Si5GeN8 (space group Pm), O substituting for N (site 5 of 8), 1 in 16 by PBE+D3 (remark: doubtful: it includes the strain energy of another functional's geometry) -> substitution energy E_sub 1.06 eV
WMoSTe3 (space group P3m1), Bi substituting for Te (site 1 of 3), 1 in 12 by MACE-MPA-0 (machine-learned potential) (remark: doubtful: it includes the strain energy of another functional's geometry) -> substitution energy E_sub 1.00 eV
Hf2TaSe6 (space group P-3m1), Sb substituting for Se (site 2 of 3), 1 in 24 by PET-MAD-S 1.6 (machine-learned potential) (remark: doubtful: it includes the strain energy of another functional's geometry) -> substitution energy E_sub 1.70 eV
rock-salt ZrN (space group Fm-3m, No. 225), As_{N}, 1 out of 16 by PET-OMat-S (machine-learned potential) -> substitution energy E_sub 4.51 eV
monoclinic InAl2P3 (space group Cm, No. 8), Sn_{In} (site 2 of 2), 1 out of 6 by PBEsol (remark: doubtful) -> substitution energy E_sub 1.06 eV
tetragonal LuNiBi (space group I-4m2, No. 119), Si_{Bi}, -1% biaxial strain in the (001) plane, 1/8 doping by PET-OMAD-S (machine-learned potential) -> substitution energy E_sub -0.12 eV
GaSe, I_{Se} in a sheet, 1 out of 18 by r²SCAN (remark: doubtful) -> substitution energy E_sub 2.08 eV
hexagonal NbWSe2Te2 (space group P-6m2, No. 187), In_{W}, 1 out of 4 by PET-OMAD-S (machine-learned potential) (remark: doubtful: it includes the strain energy of another functional's geometry) -> substitution energy E_sub 2.33 eV